{"formula": "Ca2Cu3ZnGe4", "sg": "P-4m2", "case": "neutral Ge vacancy (site 3 of 3), 30-atom cell, from the pure elements", "xc": "DFT-r2SCAN", "defect formation energy [eV]": 2.07}
{"formula": "LaPdAuAg", "sg": "R3m, No. 160", "case": "neutral Pd vacancy, 32-atom supercell, referenced to the pure elements", "xc": "DFT-PBEsol", "defect formation energy [eV]": 0.82}